Within HSE06-D3(BJ)//r2SCAN+rVV10, the etch step (*N)2SiCl2 + HCl(g) → (*N)SiCl3 + *NH (HCl breaking the Si-N back bond; once the site has reacted with 1 HCl; the site also has a dative bond to *NH2) on β-Si3N4(0001) (Cl: 6.0 nm⁻², NH: 6.0 nm⁻²) (in-plane cell area of 1.50 nm²) (remark: one edge is a state of the slab's back) is found to have a computed band gap of the thin slab before the reaction step, including surface states of 4.86 eV, a highest occupied orbital energy of the initial slab on the absolute vacuum scale of -7.23 eV and an energy of the lowest unoccupied state of the initial slab, referenced to vacuum of -2.37 eV.

The etch step (*Ge)2(*GeH)Ge(OH) + HF(g) + H2O(g) → (*Ge)(*GeH)GeF(OH) + *GeH + H2O(g) (HF breaking the Ge-Ge back bond, with H2O as the proton's relay) on Ge(100)-(2×1) fully covered by OH–Ge–Ge–H dimers, all oriented the same way within the row (at the Ge (initially O 1.80 Å, Ge 2.44/2.45/2.52 Å) where the 2.44 Å bond breaks, 1.28 nm² cell area) was studied in HSE06-D3(BJ)//r2SCAN+rVV10 (remark: its k-points omit Γ, so the gap may be too wide), where its computed band gap of the thin slab before the reaction step, including surface states equals 1.77 eV, its highest occupied orbital energy of the initial slab on the absolute vacuum scale equals -5.31 eV, its energy of the lowest unoccupied state of the initial slab, referenced to vacuum equals -3.54 eV, its computed electronic gap of the thin slab model at the TS geometry, counting surface states equals 1.64 eV, its computed thin-slab band gap including surface states after the reaction step and removal of any gaseous product equals 1.79 eV and its E_HOMO − E_vac of the slab (after the step, any gaseous product desorbed) equals -5.67 eV.